Simulation summary

Compound & Case & Theory & Remark & Result \\
\hline
Ga dangling bond (backed by two As and one O) with Si in place of the Ga near the interface of Al2O3 on Ga-terminated GaAs(001) & interface 1 (cation-terminated upper (001) face of GaAs under Al2O3), 0.7 Å into GaAs & TASK & one site in one model; the defect moves or rebonds away from this site; the same calculation in HSE06 missed its lab check & energy of the +2/+1 transition level relative to the valence-band edge of GaAs 0.11 eV \\
interstitial H close to the interface of HfO2 on the Ga-terminated (001) surface of GaAs & 0.1 Å into the GaAs from interface 2, the lower cation-terminated (001) face of GaAs against HfO2, bonded to 1 O at charge +1, bonded to 1 Ga + 1 Hf at charge -1 & DFT-HSE06 & one site in one model; this method missed its lab check & energy of the +1/-1 transition level relative to the valence-band edge of GaAs 1.04 eV; (+1/-1) charge transition level below the CBM of GaAs 0.21 eV; thermodynamic transition level ε(+1/-1) relative to the valence band maximum of amorphous HfO2 3.24 eV; thermodynamic transition level (+1/-1), energy below the conduction band minimum of amorphous HfO2 2.31 eV \\